## PbSnS2 (C2/m), (010) surface, 8.2 Å film
HISS+SOC results
remark: doubtful: the cells may differ in a second way, such as a distortion that only some of them made, so their differences needn't come from the stated change
valence band maximum below the vacuum level: 5.10 eV

## Hf3ZrRh2 (P4/mmm), neutral Hf vacancy (13-fold site), 24-atom cell
PBEsol results
N(E) within ~0.4 eV of EF: 0.854 states/eV per atom

## AlBN2 (P-4m2), neutral nitrogen vacancy (V_N) (next to 2 Al and 2 B), 32-atom cell
r2SCAN results
average outward relaxation of the first-neighbor shell around the defect: -0.028 angstrom
largest displacement of a host atom: 0.159 angstrom

## high-pressure clinoenstatite (magnesium metasilicate), substitutional silver impurity at the silicon site (Ag_Si), 1 in 8
HSE06 results
calculated largest energy gap near the Fermi level: 3.911 eV
calculated occupied-unoccupied gap: 2.162 eV
total spin magnetic moment of the cell: 1 μ_B
largest single-site spin moment (m_max): 0.725 μ_B
measured: undoped MgSiO3 (enstatite, Pbca): band gap = 8.8 eV (300 K, normal-incidence specular reflectance)

## molybdenum triboride (R-3m), substitutional carbon impurity at the boron site (C_B), 1 in 24
TM results
remark: doubtful: it includes the strain energy of another functional's geometry
substitution energy: 1.09 eV

## NbZr6C7 (R-3m), substitutional hafnium impurity at the zirconium site (Hf_Zr) (site 1 of 3), 1 in 18
r2SCAN results
substitution energy: -0.15 eV

## WLa2N4 (Fddd), (001) facet, 13.1 Å film
PET-MAD-S 1.6+D3(BJ) (machine-learned potential) results
surface energy: 1.26 J m-2

## VTi5C2N4 (Cm)
mBEEF results
N(E) within ~0.4 eV of EF: 0.377 states/eV per atom

## iridium(III) fluoride (R-3c), (11-20) facet, 12.4 Å film
PBEsol results
surface energy: 1.25 J m-2

## Ga2Pt9Ta (P4/mmm), substitutional lead impurity at the gallium site (Pb_Ga), 1 in 8
SG4 results
remark: doubtful: it includes the strain energy of another functional's geometry
substitution energy: 1.73 eV

## PtSnTiS6 (R3), 2D sheet, 2 layers
mTASK results
remark: doubtful: the cells may differ in a second way, such as a distortion that only some of them made, so their differences needn't come from the stated change
conduction band minimum below the vacuum level: 5.11 eV

## MnTe4 (P4/mcc)
HSE06 results
remark: not the ground state
N(E) within ~0.4 eV of EF: 0.409 states/eV per atom
DOS spin polarization near EF: 53.02 %
largest single-site spin moment (m_max): 4.031 μ_B

## Zr2La2O5Te2 (I4/mmm), (101) facet, 4.1 Å film
r2SCAN+D3(BJ)-ATM results
conduction band minimum below the vacuum level: 3.04 eV

## CdPb2O2I2 (C2/m), 2D sheet, 2 layers
HISS results
calculated smallest valence-to-conduction band gap at the same k-point: 3.494 eV
directional harmonic mean hole mass ⟨1/mh*⟩⁻¹: 0.958 m0

## hexagonal lanthanum sesquioxide (P-3m1), substitutional silicon impurity at the oxygen site (Si_O) (6-fold site), 5.56% Si
EV93 results
total spin magnetic moment of the cell: 2.007 μ_B
largest single-site spin moment (m_max): 0.465 μ_B

## InHf2B2 (Cmmm), (110) facet, 6.1 Å film
r2SCAN results
E_vac − EF: 3.65 eV

## Ga6In2AsPSb6 (Imm2)
HSE06 results
mean atomic volume: 28.4 Å³ per atom

## Zn5MgBa3Sb6 (P31m)
PBEsol results
N(E) within ~0.4 eV of EF: 0.070 states/eV per atom
ΔE_mix vs. P-3m1 BaZn2Sb2 and P-3m1 BaMg2Sb2: 6.053 meV atom⁻¹

## Cd2RbCsSbAs (Imm2)
MACE-MPA-0 (machine-learned potential) results
formation enthalpy: -0.40 eV per atom

## GaZn2LiSe4 (I-42m), substitutional titanium impurity at the gallium site (Ti_Ga), 1 in 4
N12 results
total spin magnetic moment of the cell: 1.001 μ_B
largest single-site spin moment (m_max): 0.812 μ_B

## Au6MgBa2Si (R-3m), (11-20) facet, 6.7 Å film
HSE06 results
E_vac − EF: 4.01 eV

## Zr3HfSe8 (R-3m)
GAM results
CBM effective mass: 0.43 m0

## InHg2RbTe4 (I222)
PBEsol results
remark: without LO-TO splitting
maximum zone-center phonon frequency (no LO-TO splitting): 191 cm⁻¹

## trizirconium tetranitride (R-3m), neutral zirconium vacancy (V_Zr) (6-fold site), 28-atom cell, N-rich
BEEF-vdW results
remark: doubtful: it includes the strain energy of another functional's geometry
formation energy E_f: 6.22 eV

## Mo3NbTi4C4 (R3m), neutral interstitial hydrogen (H_i), 24-atom cell
HISS results
N(E) within ~0.4 eV of EF: 0.510 states/eV per atom

## Mg5Al9 (R-3m), neutral Mg-on-Al antisite (site 2 of 3), 56-atom cell, Mg-rich
PBEsol results
formation energy E_f: 0.03 eV

## GaIn2BiS6 (P2_1/m), (010) facet, 5.7 Å film
HISS+SOC results
remark: doubtful: it includes the strain energy of another functional's geometry
surface energy: 0.45 J m-2

## Ag2CaGeF8 (Cmmm), (010) facet, 7.6 Å film
HISS results
calculated smallest valence-to-conduction band gap at the same k-point: 5.090 eV

## VMo2CrN4 (P-6m2)
r2SCAN results
a-axis length: 2.766 angstrom
unit cell dimension c: 10.96 angstrom

## BeHgZnTe3 (Imm2), (010) surface, 4.3 Å film
HSE06 results
calculated band gap: 2.32 eV

## PdTiP, (001)-oriented slab, about 11 Å thick (on the ordered crystal's own axes)
PBEsol results
E_vac − EF: 3.92 eV

## Sr2ZnNAs (P21/m)
PBEsol results
formation enthalpy: -0.87 eV per atom